When a self-supporting film (orientation (110), thickness 0.41 nm) of Ir (Fm-3m) (3 atomic layers thick, [1-10] transport direction, T = 300 K) is calculated with PBEsol + non-self-consistent spin-orbit coupling on rescaled r²SCAN geometries (remark: not checked against measurements), the G_ball/W is 7.33 G₀/nm, the conductance per unit cross-section in the ballistic limit is 1.40 ×10¹⁵ S/m², the ballistic conductance per area normalized to the bulk value is 0.720 and the fraction of bulk conductivity at the same constant scattering time is 0.476.